Ge₄Mg₄N₇S (P1), middle pair
functional: PBEsol
calculated maximum gap around the Fermi energy: 2.290 eV
calculated gap between the highest occupied and lowest unoccupied levels: 0.000 eV

Sb4Se3Te3 (C2/m), sheet, 1 layer
functional: PBE+D3
directionally averaged hole effective mass (harmonic mean): 1.023 m_0

ordered Sn₀.₂₅Ge₀.₆₂₅Si₀.₁₂₅ (I4̄), P on the Si site (P_Si), 1 in 4
functional: PBEsol
remark: doubtful
ΔE_sub: 0.30 eV

aluminum vanadium carbide (AlVC₂) (R3m), (112̄0) slab, 6.5 Å film
functional: LDA
ionization potential: 4.69 eV

ordered Ga₀.₆Al₀.₄As₀.₈Sb₀.₂ (R3m), (112̄0) slab, 4.1 Å film
functional: vdW-DF-cx
ionization potential: 5.20 eV

CHfSiTi (Pmc2₁), (010) slab, 9.6 Å film
functional: PBE
mean nearest-neighbour distance: 2.245 Å
film thickness (nucleus to nucleus): 8.398 Å
separation of the closest pair of atoms: 2.098 Å

B2TaNbO8 (I-4m2), neutral Ta-on-Nb antisite, 48-atom cell, from the pure elements
functional: r2SCAN
remark: doubtful: it includes the strain energy of another functional's geometry
energy of formation: -0.66 eV

BiSbSTe2 (Cm)
functional: r2SCAN
directionally averaged hole effective mass (harmonic mean): 0.478 m_0

HfSSe (P3m1), sheet, 2 layers
functional: PBE0@PBE
remark: doubtful: the k-mesh, or the interpolation on it, may be too coarse
calculated E_gap: 2.11 eV

AsBr₃Cl₂Mg₄ (P31m), S on the Br site (S_Br), 1 in 9
functional: PBEsol+D3(BJ)
calculated maximum gap around the Fermi energy: 1.156 eV
calculated gap between the highest occupied and lowest unoccupied levels: 0.519 eV

CSTl₂V (P6̄m2), (112̄0) slab, 6.9 Å film
functional: HSE06
magnetic moment per atom: 0.20 μB per atom

Ni3Sn2Bi2 (C2/m)
functional: PBEsol
volume per atom: 18.9 Å3/atom

zirconium sulfide (ZrS₂) (P6₃mc), atomically thin sheet, 3 layers
functional: LDA
remark: doubtful
conduction band minimum below the vacuum level: 5.60 eV

Nb, (110) surface slab, about 12 Å thick
functional: r2SCAN
DOS near EF (about ±0.2 eV): 1.357 states/eV per atom

yttrium cobalt germanide (YCo₂Ge₂) (I4/mmm), (100) slab, 7.8 Å film
functional: PBEsol
workfunction: 4.32 eV

ordered ZnS₀.₅Se₀.₅ (P3m1), (112̄0) slab, 4.0 Å film
functional: PET-OMat-S (machine-learned potential)
surface energy per unit area: 0.24 J m⁻²